According to r2SCAN, ZrHf₂S (No. 187) has a formation energy of -0.8 eV/atom.